Simulation summary

Compound & Theory & Remark & Highest zone-center phonon frequency [cm-1] \\
\hline
cristobalite-like boron phosphate & AM05 & without LO-TO splitting & 1109 \\